## Ca2Ir3Al (space group P63/mmc)
DFT (r2SCAN) results
electrons per atom (filled shells, Ir 5d): 8.3
band centre from the Fermi level (filled shells, Ir 5d): -2.51 eV
electrons per atom (filled shells, Al 3p): 2.2
band centre from the Fermi level (filled shells, Al 3p): -3.59 eV

## CsCuScTe3 (space group P21/m)
r2SCAN+rVV10 results
electrons per atom (filled shells, Te 5s): 1.8
band centre from the Fermi level (filled shells, Te 5s): -10.65 eV
electrons per atom (filled shells, Te 5p): 4.7
band centre from the Fermi level (filled shells, Te 5p): -2.05 eV

## MgTiNi2Sn2 (space group R3m)
DFT (r2SCAN) results
electrons per atom (filled shells, Sn 5p): 3.4
band centre from the Fermi level (filled shells, Sn 5p): -2.64 eV

## Co<sub>4</sub>GeN (space group #15)
DFT (r2SCAN) results
electrons per atom (filled shells, Co 3d): 7.8
band centre from the Fermi level (filled shells, Co 3d): -2.30 eV
electrons per atom (filled shells, Ge 4s): 1.4
band centre from the Fermi level (filled shells, Ge 4s): -10.10 eV
electrons per atom (filled shells, Ge 4p): 3.1
band centre from the Fermi level (filled shells, Ge 4p): -4.81 eV